First-principles data

formula; method; remark; E_segr vs the solute in its ground-state site in bulk Ag (<0 = bound) [eV]
Ni grain-boundary diffusion in fcc Ag along the Σ5 (210)[001] symmetric tilt boundary; DFT-PBEsol; "the same calculation in r2SCAN missed its lab check; may depend on the cell's width"; -0.29